intermetallic Ta3W3Mo2 (space group No. 38), Ti dopant on a Ta site (Ti_{Ta}) (next to 2 Mo, 2 Ta and 4 W), substituted fraction x = 1/12 by r²SCAN → unit-cell parameter a 4.526 Å, lattice constant b 9.056 Å, unit cell dimension c 6.400 Å, average distance from the dopant site to its 8 nearest neighbors 2.767 Å, relative change in volume per atom -0.363 %
intermetallic CaPtZnAl2 (space group No. 107) by r²SCAN → unit-cell parameter a 4.149 Å, unit cell dimension c 11.06 Å
yttrium tin carbide (Y3SnC) (space group No. 166), O dopant on a C site (O_{C}), substituted fraction x = 1/7 by r²SCAN → unit-cell parameter a 6.885 Å, unit cell dimension c 8.432 Å, average distance from the dopant site to its 6 nearest neighbors 2.448 Å, relative change in volume per atom -1.103 %
Hf5TaC2 (space group P3m1), N substituting for C (next to 3 Hf and 3 Ta), 5.56% N by r²SCAN → unit-cell parameter a 3.203 Å, unit cell dimension c 15.57 Å, average distance from the dopant site to its 6 nearest neighbors 2.243 Å, relative change in volume per atom -0.123 %